r²SCAN+rVV10 run on Im-3m Cr(110) on Pm-3n V3Sn(110) finished: work of separation = 5.37 J m⁻², smallest cross-interface atomic separation = 2.30 angstrom, CPD = 1.24 eV
r²SCAN+rVV10 run on ZrS2(0001)/TbVO4(100) junction finished: work of separation = 0.34 J m⁻², smallest cross-interface atomic separation = 2.90 angstrom, interfacial dipole = -0.19 eV
r²SCAN+rVV10 run on Pb(001) coating on Nb-terminated 211 MAX-structured Nb2AlC(0001) finished: work of separation = 2.57 J m⁻², work of adhesion (limited to the metal's work of cohesion) = 0.93 J m⁻², angle of contact = 0 °, equilibrium interfacial distance d0 = 2.43 angstrom
r²SCAN+rVV10 run on Zn(0001) coating on rhombohedral oxyfluoride-structured YOF(0001) (remark: this method failed a lab check: a work of adhesion's change between two substrates) finished: work of separation = 0.39 J m⁻², work of adhesion (limited to the metal's work of cohesion) = 0.39 J m⁻², angle of contact = 109 °
r²SCAN+rVV10 run on ε-GaSe(0001)/ScN(100) junction finished: work of separation = 0.44 J m⁻², smallest cross-interface atomic separation = 3.08 angstrom, interfacial dipole = -0.04 eV
r²SCAN+rVV10 run on CuPd(110) on Sc2O3(110) (bixbyite structure) (remark: this method failed a lab check: a work of adhesion's change between two substrates) finished: work of separation = 1.24 J m⁻², work of adhesion (limited to the metal's work of cohesion) = 1.24 J m⁻², angle of contact = 111 °
r²SCAN+rVV10 run on Pm-3m YMg(110) on Pm-3n Mo3Ga(100) finished: work of separation = 3.00 J m⁻², smallest cross-interface atomic separation = 2.72 angstrom, CPD = -0.96 eV
r²SCAN+rVV10 run on Fd-3m LaRh2(100) on P-421c Pd4S(100) finished: work of separation = 3.57 J m⁻², smallest cross-interface atomic separation = 2.67 angstrom, CPD = -2.39 eV